{"compound": "the gas-phase reaction [Ca(OH)2]2 → 2 Ca(OH)2", "method": "a collision-limit estimate on CCSD(T)//PBE0-D3(BJ)", "remark": "not checked against measurements", "upper-bound log10 k(p→∞) at 200 °C, with k in s⁻¹": -11.8, "upper-bound log10 k(p→∞) at 300 °C, with k in s⁻¹": -6.8, "upper-bound log10 k(p→∞) at 400 °C, with k in s⁻¹": -3.3}
{"compound": "amorphous Ga-Zn oxide (Ga:Zn = 5:1)", "system": "O atom (bonded to 3 Ga; 3.03 Å from the defect) at interstitial H (charge -1; as a hydroxyl; nearest metals Ga at 2.6 Å, Zn at 2.7 Å, Ga at 3.1 Å, Ga at 3.2 Å and Ga at 3.3 Å)", "method": "LAK on r²SCAN geometries", "remark": "such values missed their lab check; a learned potential made the glass; metals trap two of the electrons, and in HSE06 such forms are almost never as stable as charge +1; includes a lasting rearrangement of the glass", "nuclear quadrupole coupling constant C_Q of ¹⁷O [MHz]": 4.02}
{"compound": "reaction Ru(C6H6)(chd)* → Ru(chd)* + C6H6* on Ru/Si-terminated CsCl-type RuSi(110)", "system": "chd: 1,3-cyclohexadiene", "method": "harmonic transition-state theory on r²SCAN+rVV10//rev-vdW-DF2", "remark": "the same calculation in rev-vdW-DF2 missed its lab check on barriers; only an estimate, as no saddle converged", "log₁₀ of the forward rate constant kf (s⁻¹) at 200 °C": -10.4, "log₁₀ of the forward rate constant kf (s⁻¹) at 300 °C": -6.3, "log₁₀ of the forward rate constant kf (s⁻¹) at 400 °C": -3.4, "log₁₀(k_−1/s⁻¹), reverse step, per site with θ = 1 for each reacting adsorbate, T = 300 °C": -19.6, "log10 of the reactive uptake coefficient per gas-surface collision at T = 300 °C": -15.5}
{"compound": "monoclinic P21/c Hf₀.₅Zr₀.₅O₂ with 6.25% cation-site Sc doping and 1.56% of O sites vacant for charge compensation", "system": "+2% biaxial strain relative to the polar phase's (001) plane, lowest-energy orientation for this phase, one Hf₁₅Zr₁₅Sc₂O₆₃ SQS cell", "method": "r2SCAN", "remark": "not checked against measurements", "energy relative to the polar orthorhombic Pca2_1 film [meV per formula unit]": -87.2}
{"compound": "Ge(111):H", "system": "reaction SiH2Cl2(g) + H* → SiH2Cl* + HCl(g) (exchange with a surface group; the two bonds swap partners) at a surface Ge atom, surface cell area 1.25 nm²", "method": "RPBE//r²SCAN+rVV10", "remark": "not checked against measurements", "Ea (relative to the adsorbed state) [eV]": 2.15, "saddle-point energy relative to the separated reactants [eV]": 2.34, "reverse activation energy from the adsorbed products [eV]": 1.58, "overall barrier height, largest energy difference between any state and a later, higher one, counting desorption [eV]": 2.34}
{"compound": "Ni(111) with adsorbed CH₃CH₂CH₂C", "method": "rev-vdW-DF2", "remark": "this method missed its lab check", "formation energy referenced to gas-phase CH₄ and H₂ [eV]": 2.34}
{"compound": "Ca₃Pd", "space_group": "Pnma", "system": "r²SCAN geometry, c < a < b setting", "method": "PBEsol + Boltzmann transport with a constant mean free path", "remark": "the same calculation in r2SCAN missed its lab check; the mean Hall coefficient's sign depends on the scattering that is assumed", "initial slope dρ_H/dB of the ordinary Hall resistivity for B ∥ a at 295 K (negative if electron-like) [×10⁻¹⁰ m³/C]": 1.64, "ordinary low-field Hall coefficient RH for B ∥ b at 295 K (negative for electrons) [×10⁻¹⁰ m³/C]": 0.316, "low-field ordinary Hall coeff. (295 K, B ∥ c, n-type negative) [×10⁻¹⁰ m³/C]": 10.3, "ordinary RH at 295 K (low-field limit, directional average, negative if electron-like) [×10⁻¹⁰ m³/C]": 4.07}
{"compound": "amorphous InGaZnO4", "system": "In atom (bonded to 5 O; to 6 O without the defect; 2.47 Å from the defect) at an O vacancy holding one H (charge -1; as H on metal; the missing O was bonded to 3 In and 1 Zn; nearest metals Zn at 1.6 Å, In at 2.0 Å, In at 2.3 Å, In at 2.5 Å and Ga at 3.6 Å)", "method": "LAK on r²SCAN geometries", "remark": "such values missed their lab check, which had only other elements; a learned potential made the glass; metals trap two of the electrons, and in HSE06 such forms are almost never as stable as charge +1", "nuclear quadrupole interaction constant C_Q(¹¹⁵In) [MHz]": -209}
{"compound": "nitrogen incorporated in place of oxygen in an amorphous Ga-Zn-O network (Ga-to-Zn ratio of 1 to 5)", "system": "charge -1, as a nitride ion, with N bonded to Ga at 1.84 Å, Ga at 1.92 Å, Zn at 1.93 Å, Zn at 2.05 Å", "method": "r2SCAN", "remark": "a learned potential made the glass", "highest harmonic vibrational frequency of the defect atoms (host fixed) [cm-1]": 748, "net Bader charge of that nitrogen atom [e]": -1.60}
{"compound": "α-cristobalite SiO₂(101) surface with a coverage of 4.9 F/nm²", "system": "etch step (*O)SiF3 + H(g) → *OH + SiF3(g) (H• breaking the last Si-O back bond, from the O side; once the site has reacted with 2 HF), 1.63 nm² supercell", "method": "HSE06-D3(BJ)//r²SCAN+rVV10 with a CCSD(T) cluster correction", "remark": "not checked against measurements; a better way to the gas may need less", "desorption energy of the gas-phase product [eV]": 0.47}
{"compound": "AlMe3 adsorbed on bare C54-TiSi2(001)", "system": "molecularly adsorbed at 0.64 per nm²", "method": "r²SCAN+rVV10", "remark": "the thin slab distorts; the surface is metastable, as it has a lower form; a bond of the surface opens", "net atoms-in-molecules (Bader) charge on the adsorbate [e]": -0.06, "work function change upon adsorption [eV]": -0.18}
{"compound": "H₃PO₄-induced Si–N scission of Si(OSiH₃)(NH₂)₂-NHSiH₃ (SiON cluster model) in water", "system": "3 additional explicit water molecules, 1 M etchant, associative mechanism", "method": "ωB97M-V/C-PCM//B3LYP-D4", "remark": "this method missed its lab check", "Int3 adduct free energy vs. free reactants (25 °C) [kJ/mol]": -34.5, "Gibbs free energy change at 25 °C from the separated reactants to transition state 4 (H-transfer step) [kJ/mol]": 9.2, "free energy ΔG of the fourth reaction intermediate referenced to infinitely separated reactants (adduct, 25 °C) [kJ/mol]": -41.8, "Gibbs energy change from the separated reactants to the fifth transition state (Si–N bond rupture) at 25 °C [kJ/mol]": -11.5, "ΔG of the product complex vs. separated reactants (25 °C) [kJ/mol]": -26.5}
{"compound": "the reaction HI* + F* → HF* + I* on Rh(111)", "method": "optB88-vdW//rev-vdW-DF2", "remark": "the same calculation in rev-vdW-DF2 missed its lab check; no saddle, as the path falls straight to the products; the top lies below the separated reactants or products", "peak energy of the proposed reaction pathway with respect to the separately adsorbed reactants [eV]": -0.06}
{"compound": "Co(0001) with adsorbed CH₃C(O)O", "method": "optB88-vdW//rev-vdW-DF2", "remark": "the same calculation in rev-vdW-DF2 missed its lab check", "formation energy relative to CH₄(g), H₂O(g) and H₂(g) [eV]": 1.14}
{"compound": "SiF_ads → F_ads + Si_ads on the (111) surface of molybdenum", "method": "harmonic transition-state theory on rev-vdW-DF2", "remark": "this method missed its lab check on barriers", "log₁₀ of the forward rate constant kf (s⁻¹) at 200 °C": 11.0, "log₁₀ of the forward rate constant kf (s⁻¹) at 300 °C": 11.2, "log₁₀ of the forward rate constant kf (s⁻¹) at 400 °C": 11.3, "log₁₀(k_−1/s⁻¹), reverse step, per site with θ = 1 for each reacting adsorbate, T = 300 °C": 7.2}
{"compound": "two-atom system of uncharged As and Tc in free space", "system": "classical trajectories on the repulsive branch of the lowest potential curve found, Tc impinging on stationary As, laboratory impact energy", "method": "scalar-relativistic r²SCAN", "remark": "not checked against measurements", "cross-section for nuclear stopping at an energy of 231 eV [eV Å²]": 502, "cross-section for nuclear stopping at an energy of 692 eV [eV Å²]": 953, "cross-section for nuclear stopping at an energy of 2307 eV [eV Å²]": 1710, "cross-section for nuclear stopping at an energy of 6920 eV [eV Å²]": 2750}
{"compound": "Sc-doped wurtzite AlN with Sc on 8.33% of cation sites", "system": "(0001)-oriented film at +3% epitaxial strain, biaxial, one Al₄₄Sc₄N₄₈ special quasirandom structure, uniform switching through the hexagonal layered (h-BN-type) phase", "method": "PBEsol", "remark": "the same calculation in r2SCAN+rVV10 missed its lab check; real films switch at far lower fields", "intrinsic switching field from the maximum slope of the energy path, forward [MV/cm]": 16.9, "Ec (intrinsic, max. path slope, backward) [MV/cm]": 16.9}
{"compound": "atomic N on the mixed Al/Co-terminated CoAl(110) surface", "method": "r²SCAN+rVV10//rev-vdW-DF2", "remark": "the same calculation in rev-vdW-DF2 missed its lab check; the slab's lower magnetic state isn't used", "formation energy referenced to gas-phase NH₃ and H₂ [eV]": 0.02}
{"compound": "gas-phase reaction W(iBu)F5 → WF5 + iBu", "method": "a collision-limit estimate on CCSD(T)//PBE0-D3(BJ)", "remark": "not checked against measurements", "upper-bound log10 k(p→∞) at 200 °C, with k in s⁻¹": -0.6, "upper-bound log10 k(p→∞) at 300 °C, with k in s⁻¹": 3.2, "upper-bound log10 k(p→∞) at 400 °C, with k in s⁻¹": 5.8}
{"compound": "P42/nmc tetragonal HfO₂, Er on 6.25% of cation sites, compensating O vacancies on 1.56% of O sites", "system": "-2% biaxial strain relative to the polar phase's (001) plane, lowest-energy orientation for this phase, one Hf₃₀Er₂O₆₃ SQS cell", "method": "r2SCAN", "remark": "not checked against measurements", "mean optical dielectric constant": 4.71}
{"compound": "ZnO", "system": "N–vacancy complex (N_O–Vac_O), charge +2, spin 1/2, about Cs symmetry, nucleus: O with 4 Zn at 1.96 to 2.00 Å, 3.17 Å from the atom with the most spin, mean of 2 alike", "method": "HSE06", "isotropic hyperfine parameter a for ¹⁷O [MHz]": -12.0, "axial component of the ¹⁷O hyperfine tensor, (A∥ − A_iso)/2 [MHz]": -8.38, "e²qQ/h for ¹⁷O [MHz]": -0.87, "nuclear quadrupole coupling asymmetry η": 0.14, "spin density integrated over the atom's Voronoi cell [electrons]": 0.048, "s-orbital spin population in the atom's PAW sphere [electrons]": 0.002}
{"compound": "amorphous In-Ga-Zn-O (In:Ga:Zn = 2:1:1)", "system": "Zn atom (neighbours O at 1.86, 1.91, 1.98 and 2.11 Å; nearest metal Zn at 2.72 Å), quenched structure 3, no defects", "method": "r2SCAN", "remark": "not checked against measurements; a learned potential made the glass", "Zn 1s binding energy shift in the initial-state approximation, relative to the Zn mean in the pristine film [eV]": 0.06}
{"compound": "bare Ru(0001)", "system": "reaction Hf(MeCp)2Me(OMe) → Hf(MeCp)2(OMe)* + Me* (Hf(MeCp)2Me(OMe) = methoxo(methyl)bis(methylcyclopentadienyl)hafnium) at a full inhibitor layer of bis(dimethylamino)dimethylsilane (bound by SiMe2(NMe2)2 → SiC6H17N2* + ½ H2; 1.9 per nm²), 1.57 nm² cell, gas at 10 Pa", "method": "transition-state theory on r²SCAN+rVV10", "remark": "not checked against measurements; an unconfirmed saddle; the inhibitors move aside, over an unknown barrier; with estimated vibrations", "log10 of the prefactor of the reaction from the adsorbed state in s⁻¹ at 250 °C": 10.4, "log k (base 10, k in s⁻¹) for the surface reaction from the adsorbed state at 250 °C": -5.0}
{"compound": "rutile TiO₂ with 2 Ti replaced by Al and 1 oxygen vacancy in a supercell of 8 formula units", "system": "most stable configuration found, (101)-oriented film pseudomorphic on IrO₂, P1 symmetry", "method": "DD-PBE0 on r²SCAN+rVV10 geometries", "remark": "not checked against measurements", "theoretical energy band gap [eV]": 3.78}